Computed values

With PBEsol+D3, we obtain for rhombohedral RbInO$_{2}$ (R$\bar{3}$m) a shear modulus (Hill average) of 50.55 GPa, a Young's modulus (Hill average) of 128.3 GPa, an elastic constant C11 of 172.9 GPa, an elastic constant C12 of 65.61 GPa and an elastic constant C13 of 46.80 GPa. With r2SCAN, we obtain for monoclinic CdHgSeTe (Pm) (remark: doubtful: the gap is so narrow that the bands may be crossed or inverted) a calculated smallest direct gap of 0.097 eV. Calculations on orthorhombic Ca$_{2}$SnTe$_{3}$ (Immm) (uniaxially strained by -1% along [010]) with r2SCAN (remark: without LO-TO splitting) yield a highest zone-center phonon frequency of 177 cm-1. Calculations on orthorhombic TiTaCo$_{2}$Si$_{2}$ (Amm2) (-3.6% isotropic strain within the (010) plane) with PBEsol yield a volume of 13 Å³/atom.